Simulation summary

Task: estimate the ωB97X-D3(BJ) result for gaseous AsMe2(NEt2) (name: (diethylamino)dimethylarsine).
Answer: distance from the As centre to the nearest ligand C atom 1.952 Å, maximum As–C distance (central atom to ligand) 1.962 Å, As–N interatomic distance 1.848 Å, C-As-C bond angle 96 deg, C-As-N bond angle (min.) 99 deg and largest C–As–N bond angle 103 deg